Calculated properties

- TiSSe (space group Pmn21): rev-vdW-DF2 (remark: doubtful: it includes the strain energy of another functional's geometry) E_f -1.3 eV per atom
- PdKCsCl₄ (space group #47): WC (remark: doubtful: it includes the strain energy of another functional's geometry) E_f -1.4 eV per atom
- C15 V₂Ta (space group #227): r2SCAN meta-GGA E_f -0.1 eV per atom
- AgKTe (space group #187): DFT-LDA E_f -0.6 eV per atom